DFT results

Task: estimate the DFT (LDA) result for the (11-20) surface of MoSiC2 (P63mc, #186) (7.7 Å slab).
Answer: workfunction 4.87 eV

Task: estimate the rSCAN result for an ultrathin sheet of Mo3WTe8.
Answer: workfunction 4.65 eV

Task: estimate the PBE+SOC result for an ultrathin sheet of SnGeTeSe3 (remark: doubtful).
Answer: workfunction 5.25 eV

Q: What does DFT (PBEsol) give for the (1 1 0) surface of Heusler TiRu2Al (Fm-3m, #225) (12.8 Å slab)?
A: The workfunction is 4.71 eV.